Calculated properties

BLYP gives a (010) film of CuInS2 (about 8 Å thick (on the ordered crystal's own axes)) an electron affinity (EA) of 4.18 eV.
DFT-PBEsol gives a (101) slab of Al1 Na1 Po2 [I4/mcm] (10.7 Å film) an electron affinity (EA) of 3.59 eV.
DFT (LDA) gives a two-dimensional structure of S10 Sn2 Ti2 Zr1 [C2/m] (1 layer) an electron affinity (EA) of 6.10 eV.
DFT (LDA) predicts that the (010) surface of BiSO3F [P21/m] (10.6 Å film) has an electron affinity (EA) of 3.70 eV.
DFT-PBEsol gives a (11-20) slab of Bi1 Cd1 Cl6 K1 [P312] (6.9 Å film) an electron affinity (EA) of 3.64 eV.
DFT-r2SCAN predicts that a (010) slab of O4 Sr1 Te1 [P2/c] (12.1 Å film) has an electron affinity (EA) of 3.18 eV.
DFT-PBEsol gives a (100) slab of high-pressure UO3 (7.8 Å film) an electron affinity (EA) of 5.70 eV.
DFT-r2SCAN gives a (001) slab of alpha-cristobalite SiO2 (7.0 Å film) an electron affinity (EA) of 4.11 eV. In experiments on SiO2 (amorphous), the electron affinity is 0.9 eV (300 K, approximate).